TiSi2 (titanium disilicide) in Fddd, Al dissolved, chemical-potential range limited by precipitation of the pure elements or by vacancies forming spontaneously, without other compounds as competing phases by PBEsol on r²SCAN geometries (remark: the same calculation in r2SCAN missed its lab check) => equilibrium Ea for Si-vacancy-assisted diffusion from the ground-state site, Ti-rich 2.62 eV, equilibrium Ea for Si-vacancy-assisted diffusion from the ground-state site, Si-rich 3.63 eV